Computed values

Calculations on antisite N on the Al sublattice (NAl) in wurtzite aluminum nitride (charge state 0, Cs symmetry) with r2SCAN yield a mean N–N distance (defect N to 3 neighbours) of 1.566 angstrom and a total spin moment m_spin of 0 Bohr magnetons.